Simulation summary

- ZrSn3Se8 (space group R-3m): rev-vdW-DF2 (remark: doubtful: it includes the strain energy of another functional's geometry) mixing enthalpy with respect to R-3m SnSe2 and R-3m ZrSe2 48.80 meV/atom